PBEsol on rescaled r2SCAN geometries predicts that an unsupported 0.68-nm-thick nanosheet with (11-20) faces, made of Ru (ruthenium metal) (space group P63/mmc) (5 atomic layers thick, top surface covered by an ordered fluorine overlayer at 5 atoms nm⁻²) (remark: this method missed its lab check on elements' work functions) has an electron work function W, mean of the top and bottom sides of 5.13 eV.
RPBE on rescaled r2SCAN geometries predicts that a free-standing [100] nanowire (d = 1.71 nm) of NbP (niobium monophosphide) (space group I41md) (modeled as a periodic Nb24P24 cell of 48 atoms) (remark: this method missed its lab check on elements' work functions) has an electron work function of 4.01 eV.
RPBE on rescaled r2SCAN geometries gives a free-standing 0.78 nm thick (110) film of TaN (space group Fm-3m) (5 atomic layers) (remark: this method missed its lab check on elements' work functions) an electron work function of 3.96 eV.
RPBE on rescaled r2SCAN geometries gives a free-standing 0.82 nm diameter [10-10] nanowire of Ta2N (space group P-3m1) (21 atoms per repeat, as Ta14N7) (remark: this method missed its lab check on elements' work functions) an electron work function of 3.72 eV.
r²SCAN gives a free-standing [110] nanowire (d = 1.36 nm) of Sc-Al compound ScAl (space group Pm-3m) (modeled as a periodic Al18Sc18 cell of 36 atoms) (remark: this method missed its lab check on elements' work functions; magnetic here, unlike the bulk, perhaps spuriously) an electron work function of 3.57 eV.
rev-vdW-DF2 gives an adlayer of C2H4 on Ir(100) (1.19 nm² cell) a Φ(θ = 3.4 nm⁻²) of 4.68 eV, a Bader net charge per adsorbed species (mean) at 3.4/nm² of -0.15 e, a Φ(θ = 4.2 nm⁻²) of 4.55 eV, a Bader net charge per adsorbed species (mean) at 4.2/nm² of -0.17 e, a Φ(θ = 5.0 nm⁻²) of 4.43 eV and a Bader net charge per adsorbed species (mean) at 5.0/nm² of -0.18 e.
RPBE//r2SCAN+rVV10 gives F/Rh(111) with 12.1 F atoms nm⁻² adsorbed on the originally clean surface (periodic surface cell, 0.75 nm² in area) (remark: a rebuilt layer, which a real surface needn't reach; r2SCAN+rVV10 missed its lab check on level shifts; r2SCAN+rVV10's magnetism here may be an artefact) an E_vac − E_F of 6.33 eV and a Δφ vs. the unmodified surface of 1.34 eV.
PBEsol on rescaled r2SCAN geometries gives a free-standing 0.65 nm thick (0001) film of Os (space group P63/mmc) (3 atomic layers, with 7.7 Cl atoms/nm² adsorbed in an ordered layer on the top face) (remark: this method missed its lab check on elements' work functions) an electron work function W, mean of the top and bottom sides of 5.34 eV.